DFT results

* MnCo3Si6 [P-3m1]: r2SCAN meta-GGA formation enthalpy -0.36 eV per atom
* Mg5Zn14ScO(OH)20F19 [P1]: r2SCAN meta-GGA shear modulus μ 47 GPa, Young's modulus (Y) 123 GPa
* Mg4InGa7Te16 [P1], (111) surface: r2SCAN meta-GGA E_surf 0.38 J/m²
* Mg11As4Se5 [R-3m]: HSE06 hybrid DFT theoretical Eg 1.70 eV
* WTeSe [P63mc]: HSE06 hybrid DFT theoretical Eg 1.27 eV
* Lu3Ta12NbO36 [Pm]: r2SCAN meta-GGA atomic volume 12.2 Å³/atom
* MgAl2O4 [Pmma], element: Al, hole: whole: r2SCAN, with a whole hole Al K-edge E0 (first inflection, FCH) 1564.8 eV, energy of the first absorption maximum at the aluminum K edge in the full-core-hole (FCH) approximation 1566.2 eV, full-core-hole (FCH) Al 1s photoabsorption cross section at the lowest-energy peak 0.236 Mb, Al K-edge XAS energy at maximum intensity, E_max (FCH) 1570.4 eV
* BaSnF4 (barium tetrafluorostannate) [P4/nmm]: r2SCAN+U net magnetization 0.00 μ_B/atom
* NiSn [C2/m], (100) face, no spin: r2SCAN meta-GGA E_surf 1.09 J/m²
* HgZn3P8 [Pc]: r2SCAN meta-GGA net magnetization 0.00 μ_B/atom
* D03 Fe3Co [Fm-3m]: r2SCAN meta-GGA mass density 8.22 g/cc, energy above the convex hull of competing phases 17 meV/atom, E_coh 4.79 eV per atom, total DOS at the Fermi energy 0.32 per eV per atom
* VSeS [R3m]: r2SCAN meta-GGA (remark: the magnetic order is undecided) net magnetization 0.37 μ_B/atom
* KHf3Ti6Sn2Bi3 [C2/m]: a learned potential, on slabs that it relaxed and DFT didn't ⟨γ⟩_Wulff (MLIP-relaxed slabs, not DFT-relaxed) 0.44 J/m², relative area of the predominant {hkl} family on the equilibrium crystal shape (ECS), from MLIP-optimized slabs without DFT reoptimization 77 %, equilibrium morphology flatness from MLFF-optimised slabs without DFT re-optimisation 5.84, equilibrium crystal shape (ECS) elongation from MLFF-relaxed slabs without DFT relaxation 1.04, Wulff shape sphericity (MLIP-relaxed slabs, no DFT relaxation) 0.56
* Li2Pd3AuH3 [P-62m]: r2SCAN+rVV10 formation enthalpy -0.08 eV per atom
* Sc2PS [R-3m]: r2SCAN meta-GGA mass density 3.47 g/cc, energy above the convex hull of competing phases -4 meV/atom, E_coh 5.56 eV per atom, total DOS at the Fermi energy 0.37 per eV per atom
* Ga2AlN3 [Imm2], (010) surface: r2SCAN meta-GGA VBM depth below vacuum 6.04 eV